DFT (LDA) run on C7H7IN2O (P-1) (remark: doubtful) finished: directionally averaged hole effective mass (harmonic mean) = 2.930 m₀
DFT (PBEsol) run on H2NbO6Ta (No. 146) finished: directionally averaged hole effective mass (harmonic mean) = 0.912 m₀
r2SCAN+SOC run on RbAu2PSe4 (I222), +1.5% biaxial strain in the (001) plane finished: directionally averaged hole effective mass (harmonic mean) = 0.802 m₀, strain energy = 1.904 meV atom⁻¹, average in-plane stress (tensile positive) = 0.678 GPa
DFT (LDA) run on C5H11NO2 (P21/c), at 6 GPa (remark: doubtful) finished: directionally averaged hole effective mass (harmonic mean) = 3.137 m₀